First-principles data

compound  symmetry  case  functional  remark  result
bare, unpassivated (10-10) AlN  -  C atom (bonded to 2 C and N) of intact adsorbed aniline, 1.08 nm⁻² coverage  r2SCAN ΔSCF on r2SCAN+rVV10 geometries  its lab check passed, but had no case like this; less sure, as electrons probably drifted into a level that the hole pulls down  core-level C 1s binding energy (from the vacuum level of the adsorbate-free surface, calibrated to one measured line) 291.56 eV
zinc-blende Si0.5Ge0.5  F-43m, #216  Ir atom occupying a Si lattice site (IrSi), alloy with ordered site occupancies, energetically preferred defect structure taken separately for each charge  DD-r2SCAN  the same atoms are lower as another defect; the spin is unsure; not checked against measurements  lowest principal value of the elastic dipole (positive if it expands the crystal) (charge -1, Fermi level at the valence band top) -6.0 eV; middle principal value of the elastic dipole (positive if it expands the crystal) (charge -1, Fermi level at the valence band top) -5.0 eV; highest principal value of the elastic dipole (positive if it expands the crystal) (charge -1, Fermi level at the valence band top) 10.0 eV
SiMe2(NMe2)2 adsorbed on hydroxylated α-Al2O3(0001), with 15.3 bridging OH per nm²  -  coverage 0.73 × 10¹⁴ cm⁻², molecular state  ωB97M-V//r2SCAN+rVV10  not checked against measurements  adsorption energy (negative if bound) -0.90 eV
lanthanum-doped tetragonal ZrO2 (space group P42/nmc) with La on 6.25% of its cation sites and compensating vacancies on 1.56% of its O sites  -  epitaxial constraint: polar phase (111), biaxial strain -2%, orientation of lowest energy for this phase, 1 SQS, Zr30La2O63  r2SCAN+rVV10  -  effective coordination number of La 7.1; mean bond length of La 2.417 Å; effective coordination number of Zr 6.5; mean bond length of Zr 2.146 Å; effective coordination number of O 3.3; mean bond length of O 2.154 Å
SiH2Br + F channel of gas-phase SiH2FBr dissociation  -  -  ωB97M-V//ωB97X-D3(BJ)  not checked against measurements  bond dissociation energy at 0 K 6.53 eV
one CH4 molecule on free-standing monolayer h-BN with a triangular nine-atom hole (six B and three N) whose 9 rim atoms each carry one H  -  -  rev-vdW-DF2 on r2SCAN+rVV10 geometries  r2SCAN+rVV10 missed its lab check on the few such cases measured; partly strain, at r2SCAN+rVV10's lattice constant  energy relative to the free gas (at the transition state for passing through) 0.074 eV; barrier to pass through the sheet from its physisorption well 0.242 eV
dissociative electron attachment to gas-phase PdOBr yielding PdO⁻ + Br  -  -  CCSD(T)//ωB97X-D3(BJ)  not checked against measurements  thermochemical threshold energy at 0 K 0.79 eV
stack of SiO2 on 4H-SiC(1-100)  -  interface ID: 2  HSE  one small model of the interface; this method missed its lab check  valence band offset (VBM of 4H-SiC less that of amorphous SiO2) 2.50 eV; conduction band offset (CBM of amorphous SiO2 less that of 4H-SiC) 1.84 eV
non-crystalline HfO2 with 6.7 surface OH groups per square nanometer  -  bis(ethylcyclopentadienyl)ruthenium adsorbed on a full inhibitor layer of trimethoxy(propyl)silane (bound by Si(nPr)(OMe)3 + H* → SiC5H13O2* + CH4O; 2.5 per nm²), less one molecule per cell,, 1.19 nm² of surface per supercell  transition-state theory on HSE06-D3(BJ)//r2SCAN+rVV10  not checked against measurements; one patch of a glass that a learned potential made; with estimated vibrations  Arrhenius activation energy of molecular desorption (250 °C) 1.01 eV; log10 of the rate constant of molecular desorption in s⁻¹ (150 °C) 6.2; log10 of the rate constant of molecular desorption in s⁻¹ (250 °C) 8.5; log10 of the rate constant of molecular desorption in s⁻¹ (350 °C) 10.0
hydroxyl-terminated wurtzite ZnO(0001) with bridging OH at a surface density of 5.6 nm⁻²  -  Ga atom (in C2H6Ga; bonded to 2 C, and to 2 O of the surface) of the adsorbed product of the step O-H* + GaMe3 → O-GaMe2* + CH4, 0.92 nm⁻² coverage  HSE06 ΔSCF on r2SCAN+rVV10 geometries  its lab check passed, but had no case like this; the slab has an unscreened polarization field; the slab's own field lowers the top's lines by roughly 0.2 eV against the substrate's; its calibration, in a metal, may not carry over; the product may have lower forms  core-level Ga 2p3/2 binding energy (from the vacuum level of the adsorbate-free surface, calibrated to one measured line) 1119.72 eV
CH2CHCH2-precovered Ir(111) (2.9 CH2CHCH2 per nm²) with adsorbed O2  -  slab area 1.03 × 10⁻¹⁴ cm² per cell  rev-vdW-DF2  -  net Bader charge on the adsorbate -0.82 e; work function change on adsorption 0.26 eV; highest harmonic wavenumber of the adsorbate 635 cm-1
Si-N cleavage reaction in the SiN_x wet etch by aqueous HF (model cluster Si(NHSiH3)3-NH2)  -  3 extra explicit H2O, [etchant] = 1 M, associative pathway  DLPNO-CCSD(T)/CBS//B3LYP-D4 plus ωB97M-V/SMD solvation  this method missed its lab check; the change with temperature is unreliable; ωB97M-V's Si-N barriers are far below those from measured etch rates  log10 of the Eyring rate per bond in s⁻¹ (80 °C, 1 mol/L of etchant) 7.9
cuprite (red copper oxide)  -  Au atom occupying a Cu lattice site (AuCu)  HSE  a further charge may be stable  only stable charge 0.00 e
O interstitial in 2:1:1 (In:Ga:Zn) amorphous In-Ga-Zn oxide  -  at a site where it rests at charge 0 as a peroxide ion, with O bonded to In at 2.25 Å, In at 2.27 Å, In at 2.28 Å, and O bonded to In at 2.15 Å, In at 2.59 Å, Fermi level at the conduction band minimum, against ½O2  HSE  a learned potential made the glass; not checked against measurements, and a related check on crystals missed; one site in one model  formation energy (charge 0) 1.13 eV; formation energy (charge -2) -1.36 eV
3R-moly disulfide  -  H atom occupying a S lattice site (HS), 3a site, CN = 3 (Mo), d_avg = 2.40 Å  DD-RSH-CAM  this method missed its lab check on levels  emission width at 300 K (electron capture at charge 0) 0.17 eV
cubic AlSb (aluminium antimonide)  F-43m, #216  APB on (110), 3% out-of-plane compression, with work against the resulting constant stress counted in the energy  r²SCAN  not checked against measurements  fault energy 463 mJ/m²
CH2CHCHCH(ads) → CH2CHCHC(ads) + H(ads) on the Ru(10-11) surface  -  -  harmonic transition-state theory on RPBE//rev-vdW-DF2  -  log10 of the forward rate constant in s⁻¹ (200 °C) 11.4; log10 of the forward rate constant in s⁻¹ (300 °C) 11.7; log10 of the forward rate constant in s⁻¹ (400 °C) 11.9; log10 of the backward rate constant in s⁻¹ (300 °C, per site at unit coverages) 5.6
gas-phase reaction W(OiPr)6 → W(OH)(OiPr)5 + propene  -  -  PBE0-D3(BJ)  -  magnitude of the transition state's imaginary frequency 876 cm-1; C-H distance in the transition state (breaking bond) 1.194 Å; O-C distance in the transition state (breaking bond) 2.367 Å; O-H distance in the transition state (forming bond) 1.621 Å
Cu(111) (clean surface)  -  reaction Hf(OtBu)4 → C16H35HfO4* + H* (by C-H scission; Hf(OtBu)4 = tetrakis(tert-butoxo)hafnium) at a full inhibitor layer of aniline (bound by aniline → C6H6N* + ½ H2; 5.4 per nm²), 1.48 nm² surface unit cell, gas-phase pressure of 10 Pa  transition-state theory on rev-vdW-DF2//r2SCAN+rVV10  not checked against measurements; a surface atom is drawn up, over an unknown barrier; from a constrained structure, not a true saddle; with estimated vibrations  log10 of the rate constant of the reaction from the adsorbed state in s⁻¹ (250 °C) -19.7
TaNi2TeSe  Pnma  r2SCAN structure, axes b < a < c  HSE  without dispersion, so weakly bound layers or chains may lie too far apart  product ρλ of resistivity and mean free path (constant mean free path, along a) 13.6 ×10⁻¹⁶ Ω m²; product ρλ of resistivity and mean free path (constant mean free path, along b) 15.3 ×10⁻¹⁶ Ω m²; product ρλ of resistivity and mean free path (constant mean free path, along c) 1120 ×10⁻¹⁶ Ω m²; product ρλ of resistivity and mean free path (constant mean free path, from the conductivity's mean over directions) 21.4 ×10⁻¹⁶ Ω m²
cleavage of the Si-O bond in the hydrogen silsesquioxane model cluster SiH2(OH)-OSiH3 by aqueous OH⁻  -  3 extra explicit H2O, [etchant] = 1 M, associative pathway  ωB97M-V/SMD//B3LYP-D4  this method missed its lab check; the change with temperature is unreliable  Gibbs energy barrier at 80 °C (largest rise from the reactants or any minimum reached first) 49.8 kJ/mol; log10 of the Eyring rate per bond in s⁻¹ (80 °C, 1 mol/L of etchant) 5.5
pristine (100) surface of TiN  -  reaction Ru(tmm)(CO)3 → Ru(tmm)(CO)2* + CO* (Ru(tmm)(CO)3 = tricarbonyl(trimethylenemethane)ruthenium) at a full inhibitor layer of butylphosphonic acid (bound by BuPO3H2 → PC4H10O3* + ½ H2; 5.6 per nm²), less one molecule per cell,, 1.78 nm² surface unit cell, gas-phase pressure of 10 Pa  transition-state theory on rev-vdW-DF2//r2SCAN+rVV10  not checked against measurements; from a constrained structure, not a true saddle; the final products' energy is unknown; with estimated vibrations  log10 of the net rate per site in s⁻¹, ignoring competing reactions (150 °C) -47.3; log10 of the net rate per site in s⁻¹, ignoring competing reactions (250 °C) -38.7; log10 of the net rate per site in s⁻¹, ignoring competing reactions (350 °C) -32.9
gas-phase reaction cyclo[CH(SiI3)CHCHCHCH] → cyclo[C(SiI2)CHCHCHCH] + HI  -  -  transition-state theory on ωB97M(2)//PBE0-D3(BJ) with Lindemann falloff  the same calculation in ωB97M-V missed its lab check on main-group rates  log10 of the rate constant in s⁻¹ (300 °C, in 100 Pa of N2) -11.9
Cl substituting for Sc at the Σ11 (113)[1-10] symmetric tilt grain boundary in L12 Al3Sc  -  one solute atom per 1.11 nm²  RPBE  not checked against measurements  segregation energy from a substitutional site in bulk Al3Sc (negative if bound) (most stable site) -1.42 eV